DFT results

PBEsol on HSE06 geometries predicts that a Cr_{Al} center in wurtzite AlN (space group P63mc) (charge +1, spin 1, about C3v symmetry, nucleus: Al with 4 N at 1.88 to 1.92 Å, 4.95 Å from the atom with the most spin) (remark: the isotropic part lacks core polarization) has an isotropic hyperfine parameter a for ²⁷Al of 0.20 MHz and a ²⁷Al anisotropic hyperfine constant b (A∥ = a + 2b) of 0.15 MHz.